Calculated properties

crystal & system & theory & remark & result \\
\hline
SnO$_2$ glass & reaction Sn-O + NH3 → Sn-NH2 + H-O of one molecule with one Sn-O bond, a single typical 2.06 Å bond between the attacked Sn (bound to 5 O) and the leaving O (bound to 3 Sn, angles to the bond 119° and 131°) & transition-state theory on r2SCAN+rVV10 & not checked against measurements; a learned potential made the glass; other bonds change too; no tunnelling or back reaction & log10 prefactor (s⁻¹, incl. ZPE term, 25 °C) 15.4; log10 prefactor (s⁻¹, incl. ZPE term, 400 °C) 14.1; log10 prefactor (s⁻¹, incl. ZPE term, 900 °C) 13.8 \\
ZnSnO$_3$ glass & reaction Zn-O + NH3 → Zn-NH2 + H-O of one molecule with one Zn-O bond, one representative bond of length 2.09 Å between the attacked Zn (bound to 4 O) and the departing O (bound to 2 Sn and 1 Zn, at 95° and 140° to the bond) & transition-state theory on r2SCAN+rVV10 & not checked against measurements; a learned potential made the glass; other bonds change too; no tunnelling or back reaction & log10 prefactor (s⁻¹, incl. ZPE term, 25 °C) 15.5; log10 prefactor (s⁻¹, incl. ZPE term, 400 °C) 14.2; log10 prefactor (s⁻¹, incl. ZPE term, 900 °C) 13.9 \\
hydrogenated amorphous carbon (a-C:H, 36 at.% H, C$_{96}$H$_{54}$ cell) & reaction C=C + NH3 → C(NH2)-CH of one molecule with one C=C bond, at one 1.34 Å bond picked as typical, with the attacked C bonded to 1 H and 2 C, and the double bond's other C to 3 C at angles of 117° and 126° to the bond & transition-state theory on r2SCAN+rVV10 & not checked against measurements; the glass is a bond-switching model; no tunnelling or back reaction & log10 prefactor (s⁻¹, incl. ZPE term, 25 °C) 14.0; log₁₀ k (k in s⁻¹, from the reactant complex, 400 °C) -6.6; log10 per-bond rate (s⁻¹, equilibrated with 1 bar of gas, 400 °C) -19.6; log10 prefactor (s⁻¹, incl. ZPE term, 400 °C) 13.0; log₁₀ k (k in s⁻¹, from the reactant complex, 900 °C) 1.4; log10 per-bond rate (s⁻¹, equilibrated with 1 bar of gas, 900 °C) -9.1 \\
hydrogenated a-SiC containing 42 atom % H (Si$_{40}$C$_{44}$H$_{60}$ supercell) & reaction Si-H + HBr → Si-Br + H2 of one molecule with one Si-H bond, one representative bond, length 1.48 Å, reacting Si center with 1 H and 3 C neighbors, departing H with 1 Si & transition-state theory on r2SCAN+rVV10 & not checked against measurements; the glass is a bond-switching model; no tunnelling or back reaction & log10 prefactor (s⁻¹, incl. ZPE term, 25 °C) 12.3; log₁₀ k (k in s⁻¹, from the reactant complex, 400 °C) 3.7; log10 per-bond rate (s⁻¹, equilibrated with 1 bar of gas, 400 °C) -8.3; log10 prefactor (s⁻¹, incl. ZPE term, 400 °C) 12.6; log₁₀ k (k in s⁻¹, from the reactant complex, 900 °C) 7.6; log10 per-bond rate (s⁻¹, equilibrated with 1 bar of gas, 900 °C) -2.4 \\
BPSG oxide with atomic ratios B/Si = 3/14 and P/Si = 2/14 (simulation cell Si$_{28}$B$_6$P$_4$O$_{75}$) & reaction P=O + H2 → P(H)-OH of one molecule with one P=O bond, for one 1.45 Å bond taken as typical, with the attacked P fourfold coordinated by O at 1.45, 1.57, 1.57 and 1.58 Å and the doubly bonded O 1-fold coordinated by P & transition-state theory on r2SCAN+rVV10 & not checked against measurements; the glass is a bond-switching model; no tunnelling or back reaction & log10 prefactor (s⁻¹, incl. ZPE term, 900 °C) 10.8 \\
amorphous SiOₓ with x = 1.75 (modelled as Si40O70) & reaction Si-Si + HBr → Si-Br + H-Si of one molecule with one Si-Si bond, at one 2.37 Å bond picked for a low transition state, with the attacked Si bonded to 3 O and 1 Si, and the leaving Si to 3 O and 1 Si at angles of 107°, 110° and 112° to the bond & transition-state theory on r2SCAN+rVV10 & not checked against measurements; the glass is a bond-switching model; other bonds change too; no tunnelling or back reaction & log10 prefactor (s⁻¹, incl. ZPE term, 25 °C) 12.9; log₁₀ k (k in s⁻¹, from the reactant complex, 400 °C) 4.6; log10 per-bond rate (s⁻¹, equilibrated with 1 bar of gas, 400 °C) -1.7; log10 prefactor (s⁻¹, incl. ZPE term, 400 °C) 12.7; log₁₀ k (k in s⁻¹, from the reactant complex, 900 °C) 8.0; log10 per-bond rate (s⁻¹, equilibrated with 1 bar of gas, 900 °C) 1.4 \\
H-containing amorphous SiOCN (11 at.% H, simulated as Si$_{40}$O$_{40}$N$_{18}$C$_{10}$H$_{14}$) & reaction Si-C + HBr → Si-Br + H-C of one molecule with one Si-C bond, at one 1.98 Å Si–C bond chosen for both a low-energy transition state and a low-energy product, with the attacked Si bonded to 2 O, 1 N and 1 C and the leaving C bonded to 2 H and 2 Si at 97°, 109° and 140° to the bond & transition-state theory on r2SCAN+rVV10 & not checked against measurements; the glass is a bond-switching model; no tunnelling or back reaction & log10 prefactor (s⁻¹, incl. ZPE term, 25 °C) 13.1; log₁₀ k (k in s⁻¹, from the reactant complex, 400 °C) 4.6; log10 per-bond rate (s⁻¹, equilibrated with 1 bar of gas, 400 °C) 2.0; log10 prefactor (s⁻¹, incl. ZPE term, 400 °C) 12.7; log₁₀ k (k in s⁻¹, from the reactant complex, 900 °C) 7.9; log10 per-bond rate (s⁻¹, equilibrated with 1 bar of gas, 900 °C) 3.7 \\
GeS$_2$ glass & reaction S-S + HCl → S-Cl + H-S of one molecule with one S-S bond, reacting bond 2.05 Å long, chosen for a low transition-state energy, attacked atom S bonded to 1 S and 1 Ge, leaving atom S bonded to 1 S and 1 Ge, angle 100° to the bond & transition-state theory on r2SCAN+rVV10 & not checked against measurements; a learned potential made the glass; the highest of 2 saddles; rough, as the saddle's unstable mode wasn't resolved; the attacked bond doesn't fully break; no tunnelling or back reaction & log10 prefactor (s⁻¹, incl. ZPE term, 900 °C) 11.6 \\
amorphous Si$_{44}$O$_{66}$ (SiOₓ, x = 1.5) & reaction Si-Si + HCl → Si-Cl + H-Si of one molecule with one Si-Si bond, at one 2.38 Å bond selected for low transition-state energy, attacked Si coordinated by 3 O and 1 Si, leaving Si by 2 O and 2 Si, its other bonds at 108°, 108° and 115° to the breaking bond & transition-state theory on r2SCAN+rVV10 & not checked against measurements; the glass is a bond-switching model; other bonds change too; the highest of 2 saddles; no tunnelling or back reaction & log10 prefactor (s⁻¹, incl. ZPE term, 900 °C) 12.6 \\
densified non-crystalline SiO$_2$ & reaction Si-O + NH3 → Si-NH2 + H-O of one molecule with one Si-O bond, one typical bond, r = 1.61 Å, θ(Si–O–Si) = 148°, nearest neighbors of attacked Si: 4 O, of leaving O: 2 Si & transition-state theory on r2SCAN+rVV10 & not checked against measurements; the glass is a bond-switching model; a higher saddle may lie on the way; no tunnelling or back reaction & log10 prefactor (s⁻¹, incl. ZPE term, 25 °C) 12.2; log₁₀ k (k in s⁻¹, from the reactant complex, 400 °C) -7.4; log10 per-bond rate (s⁻¹, equilibrated with 1 bar of gas, 400 °C) -13.0; log10 prefactor (s⁻¹, incl. ZPE term, 400 °C) 11.4; log₁₀ k (k in s⁻¹, from the reactant complex, 900 °C) 0.3; log10 per-bond rate (s⁻¹, equilibrated with 1 bar of gas, 900 °C) -5.3 \\
amorphous Si4O5N2 & reaction Si-N + HBr → Si-Br + H-N of one molecule with one Si-N bond, at one 1.73 Å bond picked as typical, with the attacked Si bonded to 2 O and 2 N, and the leaving N to 3 Si at angles of 123° and 125° to the bond & transition-state theory on r2SCAN+rVV10 & not checked against measurements; a learned potential made the glass; rough, as the saddle's unstable mode wasn't resolved; the attacked bond doesn't fully break; no tunnelling or back reaction & log10 prefactor (s⁻¹, incl. ZPE term, 25 °C) 12.8; log₁₀ k (k in s⁻¹, from the reactant complex, 400 °C) 8.2; log10 per-bond rate (s⁻¹, equilibrated with 1 bar of gas, 400 °C) -6.6; log10 prefactor (s⁻¹, incl. ZPE term, 400 °C) 12.5; log₁₀ k (k in s⁻¹, from the reactant complex, 900 °C) 9.9; log10 per-bond rate (s⁻¹, equilibrated with 1 bar of gas, 900 °C) -1.8 \\
phosphorus-doped oxide (PSG) with 1 P per 8 Si (Si$_{32}$P$_4$O$_{74}$ cell) & reaction Si-O + H2S → Si-SH + H-O of one molecule with one Si-O bond, a single 1.63 Å bond, picked for its low product energy, between the attacked Si (bound to 4 O) and the leaving O (bound to 2 Si, bond angle 137°) & transition-state theory on r2SCAN+rVV10 & not checked against measurements; the glass is a bond-switching model; no tunnelling or back reaction & log10 prefactor (s⁻¹, incl. ZPE term, 25 °C) 10.8; log₁₀ k (k in s⁻¹, from the reactant complex, 400 °C) -13.4; log10 per-bond rate (s⁻¹, equilibrated with 1 bar of gas, 400 °C) -16.1; log10 prefactor (s⁻¹, incl. ZPE term, 400 °C) 10.3; log₁₀ k (k in s⁻¹, from the reactant complex, 900 °C) -3.4; log10 per-bond rate (s⁻¹, equilibrated with 1 bar of gas, 900 °C) -7.1 \\
Zn$_2$SiO$_4$ glass & reaction Zn-O + H2 → Zn-H + H-O of one molecule with one Zn-O bond, for one 3.36 Å bond chosen for a low-energy transition state, attacked Zn bonded to 3 O, leaving O bonded to 1 Si and 2 Zn at 65°, 113° and 139° to that bond & transition-state theory on r2SCAN+rVV10 & not checked against measurements; a learned potential made the glass; other bonds change too; reducing the cations instead may be far more favourable; the attacked bond doesn't fully break; a higher saddle may lie on the way; no tunnelling or back reaction & log10 prefactor (s⁻¹, incl. ZPE term, 25 °C) 12.4; log10 prefactor (s⁻¹, incl. ZPE term, 400 °C) 12.0; log10 prefactor (s⁻¹, incl. ZPE term, 900 °C) 11.8 \\
Zr$_2$Al$_2$O$_7$ glass & reaction Al-O + H2 → Al-H + H-O of one molecule with one Al-O bond, for one 1.81 Å Al–O bond chosen for a low-energy transition state, attacked Al bonded to 5 O, leaving O bonded to 1 Al and 2 Zr at 101° and 125° to that bond & transition-state theory on r2SCAN+rVV10 & not checked against measurements; a learned potential made the glass; other bonds change too; the attacked bond doesn't fully break; no tunnelling or back reaction & log10 prefactor (s⁻¹, incl. ZPE term, 25 °C) 14.1; log10 prefactor (s⁻¹, incl. ZPE term, 400 °C) 13.4; log10 prefactor (s⁻¹, incl. ZPE term, 900 °C) 13.1 \\
amorphous hydrogenated silicon-rich nitride (SiN:H) with 13 atomic percent hydrogen (simulation cell Si$_{52}$N$_{56}$H$_{16}$) & reaction Si-N + HCl → Si-Cl + H-N of one molecule with one Si-N bond, a single 1.75 Å bond taken as typical, Si under attack has 1 Si–H and 3 Si–N bonds, leaving N bridges 3 Si with angles of 108° and 133° to the attacked bond & transition-state theory on r2SCAN+rVV10 & not checked against measurements; the glass is a bond-switching model; the highest of 2 saddles; no tunnelling or back reaction & log10 prefactor (s⁻¹, incl. ZPE term, 25 °C) 14.0; log₁₀ k (k in s⁻¹, from the reactant complex, 400 °C) 8.3; log10 per-bond rate (s⁻¹, equilibrated with 1 bar of gas, 400 °C) -8.6; log10 prefactor (s⁻¹, incl. ZPE term, 400 °C) 13.3; log₁₀ k (k in s⁻¹, from the reactant complex, 900 °C) 10.2; log10 per-bond rate (s⁻¹, equilibrated with 1 bar of gas, 900 °C) -2.6 \\
carbon-doped oxide (SiCOH) with one CH3 per Si (amorphous Si$_{22}$C$_{22}$O$_{33}$H$_{66}$ model) & reaction Si-CH3 + HBr → Si-Br + CH4 of one molecule with one Si-CH3 bond, representative 1.84 Å Si–C bond, attacked Si with O at 1.63, 1.63, 1.63 Å and C at 1.84 Å, leaving C bonded to 3 H and 1 Si, angles to the bond 111°, 111°, 111° & transition-state theory on r2SCAN+rVV10 & not checked against measurements; the glass is a bond-switching model; no tunnelling or back reaction & log10 prefactor (s⁻¹, incl. ZPE term, 900 °C) 12.9 \\
hydrogenated amorphous silicon carbonitride (SiCN:H) with 21% H (modelled as Si46N32C26H28) & reaction Si-H + HCl → Si-Cl + H2 of one molecule with one Si-H bond, at one 1.49 Å bond picked for a low transition state, with the attacked Si bonded to 1 H and 3 C, and the leaving H to 1 Si & transition-state theory on r2SCAN+rVV10 & not checked against measurements; the glass is a bond-switching model; no tunnelling or back reaction & log10 prefactor (s⁻¹, incl. ZPE term, 25 °C) 13.1; log10 prefactor (s⁻¹, incl. ZPE term, 400 °C) 12.9; log10 prefactor (s⁻¹, incl. ZPE term, 900 °C) 12.9 \\
TeO$_2$ glass & reaction Te-O + NH3 → Te-NH2 + H-O of one molecule with one Te-O bond, attack on the Te of an TeO4 unit at one 1.95 Å bond chosen for a low saddle point, leaving O shared by 2 Te with a bridging angle of 134° & transition-state theory on r2SCAN+rVV10 & not checked against measurements; a learned potential made the glass; leaves out any barrier to the bond's final parting; no tunnelling or back reaction & log10 prefactor (s⁻¹, incl. ZPE term, 900 °C) 13.9 \\
As$_2$Se$_3$ glass & reaction Se-Se + H2O → Se-OH + H-Se of one molecule with one Se-Se bond, at one 2.46 Å bond picked for a low transition state, with the attacked Se bonded to 1 As and 1 Se, and the leaving Se to 1 As and 1 Se at an angle of 80° to the bond & transition-state theory on r2SCAN+rVV10 & not checked against measurements; a learned potential made the glass; no tunnelling or back reaction & log10 prefactor (s⁻¹, incl. ZPE term, 900 °C) 12.2 \\
amorphous GeSe2 & reaction Ge-Se + HBr → Ge-Br + H-Se of one molecule with one Ge-Se bond, at one 2.5 Å bond picked for a low transition state, with the attacked Ge bonded to 3 Se, and the leaving Se to 2 Ge at an angle of 93° to the bond & transition-state theory on r2SCAN+rVV10 & not checked against measurements; a learned potential made the glass; no tunnelling or back reaction & log10 prefactor (s⁻¹, incl. ZPE term, 25 °C) 12.7; log₁₀ k (k in s⁻¹, from the reactant complex, 400 °C) 7.8; log10 per-bond rate (s⁻¹, equilibrated with 1 bar of gas, 400 °C) 4.0; log10 prefactor (s⁻¹, incl. ZPE term, 400 °C) 12.2; log₁₀ k (k in s⁻¹, from the reactant complex, 900 °C) 9.5; log10 per-bond rate (s⁻¹, equilibrated with 1 bar of gas, 900 °C) 4.6 \\
HfSiO$_4$ glass & reaction Hf-O + H2S → Hf-SH + H-O of one molecule with one Hf-O bond, one representative bond of length 2.07 Å between the attacked Hf (bound to 6 O) and the departing O (bound to 1 Si and 2 Hf, at 100° and 141° to the bond) & transition-state theory on r2SCAN+rVV10 & not checked against measurements; a learned potential made the glass; the attacked bond doesn't fully break; no tunnelling or back reaction & log10 prefactor (s⁻¹, incl. ZPE term, 25 °C) 14.4; log10 prefactor (s⁻¹, incl. ZPE term, 400 °C) 13.5; log10 prefactor (s⁻¹, incl. ZPE term, 900 °C) 13.3 \\
GeSe glass & reaction Ge-Ge + H2 → Ge-H + H-Ge of one molecule with one Ge-Ge bond, at one 2.65 Å bond selected for low transition-state energy, attacked Ge coordinated by 2 Se and 2 Ge, leaving Ge by 2 Se and 2 Ge, its other bonds at 92°, 114° and 116° to the breaking bond & transition-state theory on r2SCAN+rVV10 & not checked against measurements; a learned potential made the glass; no tunnelling or back reaction & log10 prefactor (s⁻¹, incl. ZPE term, 25 °C) 13.0; log₁₀ k (k in s⁻¹, from the reactant complex, 400 °C) 5.4; log10 per-bond rate (s⁻¹, equilibrated with 1 bar of gas, 400 °C) -2.2; log10 prefactor (s⁻¹, incl. ZPE term, 400 °C) 12.7; log₁₀ k (k in s⁻¹, from the reactant complex, 900 °C) 8.4; log10 per-bond rate (s⁻¹, equilibrated with 1 bar of gas, 900 °C) 2.0 \\